Computed values

Formula, Space group, Case, Functional, Remark, Mean outward shift of the defect site's first shell of neighbours [Å], Largest shift of a host atom [Å]
Ca3PtGa3Sn2, P31m, "neutral Sn vacancy, 27-atom cell", r2SCAN meta-GGA, -, -0.058, 0.161
KH3Cu2P2O8F2, C2/m, "Vac_H× (1-fold site), supercell size: 36 atoms", r2SCAN meta-GGA, -, 0.004, 0.423
double perovskite CaHe2ZrF6, -, "Vac_Ca×, supercell size: 40 atoms", r2SCAN meta-GGA, doubtful: the cell's symmetry or starting geometry may have kept it from a lower structure, 0.025, 0.035
Sn4PtS9Se, P3m1, "Vac_Sn× (site 3 of 4), supercell size: 45 atoms", r²SCAN+D3(BJ), -, -0.235, 1.913
SbAuF6, P-1, "Vac_Au×, supercell size: 32 atoms", DFT (PBEsol), -, 0.143, 0.391
ordered RbAsS0.5Se1.5, P1, "Se_S×, supercell size: 32 atoms", HSE06 hybrid DFT, -, 0.072, 0.158
potassium lutetium oxide (KLuO2), R-3m, "Vac_Lu×, supercell size: 28 atoms", r2SCAN meta-GGA, -, 0.320, 0.326
InGaPSb, Cm, "neutral Ga vacancy (next to 3 P and 1 Sb), 36-atom cell", r2SCAN meta-GGA, -, -0.076, 0.346
Au2Al, Cmc21, "neutral Au vacancy (10-fold site), 36-atom cell", r2SCAN meta-GGA, -, -0.058, 0.265
magnesium yttrium bismuth oxide (Mg2YBiO6), R3, "Vac_Y×, supercell size: 40 atoms", r2SCAN meta-GGA, -, 0.169, 0.238
Zr3TiTe8, C2/m, "neutral Zr vacancy (site 1 of 2), 24-atom cell", r²SCAN+D3(BJ), -, -0.076, 0.249
intermetallic YGa6Al, P4/mmm, "Vac_Ga× (site 1 of 2), supercell size: 64 atoms", r2SCAN meta-GGA, -, -0.076, 0.598